Computed values

We ran rev-vdW-DF2 on monoclinic ordered MoSe1.5Te0.5 (P2/m, monoclinic) and found that its hole mass (harmonic mean over directions) is 1.292 m_e.